With r²SCAN+rVV10 on rescaled PBEsol geometries, we obtain for the Mn impurity on the (0001) surface of hexagonal Ru (P63/mmc, no. 194) (A-type step (close-packed, square microfacet) on the unreconstructed stepped (01-19) surface, terraces averaging 10.5 Å in width between alternating A- and B-type steps, substitutional Mn on a first-layer Ru site at the terrace center, 1 Mn per 8.1 Å of step length) (remark: this functional magnetizes the slab) a magnetic moment of Mn of 3.8 μB.
Calculations on Mn on Os's site in Os (P63/mmc) with RPBE on r²SCAN geometries yield a magnetic moment of Mn of 1.15 μB.
With PBEsol on r²SCAN geometries, we obtain for interstitial manganese (Mn_i) diffusion in cubic zirconium carbide (ZrC) (Fm-3m, no. 225) a magnetic moment of Mn (at the transition state) of 0 μB.